compound & space group & system & theory & remark & result \\
\hline
cubic aluminium & Fm-3m & free-standing 2.99 nm thick (111) film, 13 atomic layers, 300 K, current along [10-1] & r2SCAN meta-GGA & not checked against measurements & ballistic conductance per unit width 42.6 G₀/nm; conductance per unit cross-section in the ballistic limit 1.10 ×10¹⁵ S/m²; (G_bal/A)/(G_bal/A)_bulk 0.804; bulk-normalized conductivity (CRTA, same τ as bulk) 0.677 \\
NbAs & I41md & free-standing 0.69 nm thick (100) film, 4 atomic layers, 300 K, current along [010] & PBEsol + non-self-consistent spin-orbit coupling on rescaled r2SCAN geometries & not checked against measurements; a slightly lower magnetic state may exist & ballistic conductance per unit width 4.10 G₀/nm; conductance per unit cross-section in the ballistic limit 0.461 ×10¹⁵ S/m²; (G_bal/A)/(G_bal/A)_bulk 9.94; bulk-normalized conductivity (CRTA, same τ as bulk) 5.17 \\
cubic iridium & Fm-3m & free-standing 1.78 nm thick (111) film, 8 atomic layers, with 7.8 H atoms/nm² adsorbed in an ordered layer on the top face, 300 K, current along [10-1] & r2SCAN meta-GGA & not checked against measurements & ballistic conductance per unit width 32.2 G₀/nm; conductance per unit cross-section in the ballistic limit 1.40 ×10¹⁵ S/m²; (G_bal/A)/(G_bal/A)_bulk 0.698; bulk-normalized conductivity (CRTA, same τ as bulk) 0.527; fraction of the adsorbate-free film's ballistic conductance along the same lattice direction 0.806 \\
cubic elemental tantalum & Im-3m & free-standing 0.7 nm thick (110) film, 3 atomic layers, with 6.5 Cl atoms/nm² adsorbed in an ordered layer on the top face, 300 K, current along [1-1-1] & RPBE on rescaled r2SCAN geometries & not checked against measurements & ballistic conductance per unit width 9.36 G₀/nm; conductance per unit cross-section in the ballistic limit 1.02 ×10¹⁵ S/m²; (G_bal/A)/(G_bal/A)_bulk 0.606; bulk-normalized conductivity (CRTA, same τ as bulk) 0.421; fraction of the adsorbate-free film's ballistic conductance along the same lattice direction 0.725 \\
Cu & Fm-3m & free-standing 0.41 nm thick (111) film, 2 atomic layers, 300 K, current along [10-1] & PBEsol on rescaled r2SCAN geometries & not checked against measurements & width-normalised ballistic conductance for a chemical potential shift of -0.2 eV 6.18 G₀/nm; width-normalised ballistic conductance for a chemical potential shift of -0.1 eV 6.83 G₀/nm; width-normalised ballistic conductance for a chemical potential shift of +0.1 eV 7.24 G₀/nm; width-normalised ballistic conductance for a chemical potential shift of +0.2 eV 7.48 G₀/nm \\
cubic ruthenium monoaluminide & Pm-3m & free-standing 1.12 nm thick (111) film, 13 atomic layers, both faces Al-terminated, 300 K, current along [1-21] & RPBE on rescaled r2SCAN geometries & not checked against measurements & width-normalised ballistic conductance for a chemical potential shift of -0.2 eV 12.3 G₀/nm; width-normalised ballistic conductance for a chemical potential shift of -0.1 eV 11.1 G₀/nm; width-normalised ballistic conductance for a chemical potential shift of +0.1 eV 8.75 G₀/nm; width-normalised ballistic conductance for a chemical potential shift of +0.2 eV 7.42 G₀/nm \\
tetragonal copper dialuminide & I4/mcm & free-standing 1.84 nm thick (110) film, 17 atomic layers, both faces Al-terminated and cut 1.35 Å above the next Al layer, with 4.9 N atoms/nm² adsorbed in an ordered layer on the top face, 300 K, current along [1-1-1] & RPBE on rescaled r2SCAN geometries & not checked against measurements & ballistic conductance per unit width 12.8 G₀/nm; conductance per unit cross-section in the ballistic limit 0.528 ×10¹⁵ S/m²; (G_bal/A)/(G_bal/A)_bulk 0.543; bulk-normalized conductivity (CRTA, same τ as bulk) 0.344; fraction of the adsorbate-free film's ballistic conductance along the same lattice direction 0.655 \\
hexagonal molybdenum monophosphide & P-6m2 & free-standing 1.12 nm thick (10-10) film, 8 atomic layers, unlike faces with the top one P-terminated, with 9.7 F atoms/nm² adsorbed in an ordered layer on the top face, 300 K, current along [1-210] & PBEsol + non-self-consistent spin-orbit coupling on rescaled r2SCAN geometries & not checked against measurements & width-normalised ballistic conductance for a chemical potential shift of -0.2 eV 8.80 G₀/nm; width-normalised ballistic conductance for a chemical potential shift of -0.1 eV 8.24 G₀/nm; width-normalised ballistic conductance for a chemical potential shift of +0.1 eV 8.13 G₀/nm; width-normalised ballistic conductance for a chemical potential shift of +0.2 eV 8.35 G₀/nm \\
cubic columbium & Im-3m & free-standing 1.41 nm thick (110) film, 6 atomic layers, 300 K, current along [001] & RPBE on rescaled r2SCAN geometries & not checked against measurements & ballistic conductance per unit width 29.5 G₀/nm; conductance per unit cross-section in the ballistic limit 1.61 ×10¹⁵ S/m²; (G_bal/A)/(G_bal/A)_bulk 0.851; bulk-normalized conductivity (CRTA, same τ as bulk) 0.776 \\
orthorhombic nickel monosilicide & Pnma & free-standing 0.51 nm thick (100) film, 8 atomic layers, both faces Si-terminated and cut 0.87 Å above the next Ni layer, 300 K, current along [001] & PBEsol on rescaled r2SCAN geometries & not checked against measurements & width-normalised ballistic conductance for a chemical potential shift of -0.2 eV 7.05 G₀/nm; width-normalised ballistic conductance for a chemical potential shift of -0.1 eV 6.82 G₀/nm; width-normalised ballistic conductance for a chemical potential shift of +0.1 eV 4.11 G₀/nm; width-normalised ballistic conductance for a chemical potential shift of +0.2 eV 4.56 G₀/nm \\
cubic platinum & Fm-3m & free-standing 0.39 nm thick (100) film, 2 atomic layers, 300 K, current along [001] & PBEsol + non-self-consistent spin-orbit coupling & not checked against measurements & width-normalised ballistic conductance for a chemical potential shift of -0.2 eV 6.22 G₀/nm; width-normalised ballistic conductance for a chemical potential shift of -0.1 eV 6.69 G₀/nm; width-normalised ballistic conductance for a chemical potential shift of +0.1 eV 6.04 G₀/nm; width-normalised ballistic conductance for a chemical potential shift of +0.2 eV 5.98 G₀/nm \\
Os & P63/mmc & free-standing 2.38 nm thick (0001) film, 11 atomic layers, 300 K, current along [1-100] & PBEsol on rescaled r2SCAN geometries & not checked against measurements & ballistic conductance per unit width 38.4 G₀/nm; conductance per unit cross-section in the ballistic limit 1.26 ×10¹⁵ S/m²; (G_bal/A)/(G_bal/A)_bulk 1.11; bulk-normalized conductivity (CRTA, same τ as bulk) 0.988 \\